Simulation summary

Crystal & Space group & Functional & Result \\
\hline
Fr3Pt2O4 & Cmcm, No. 63 & r2SCAN & energy separation to the next valence band of the same spin 0.00 eV \\
Y3NiGe3 & C2/m, No. 12 & r2SCAN & average interband dielectric loss factor ε″ over the 800–2500 nm band 28 \\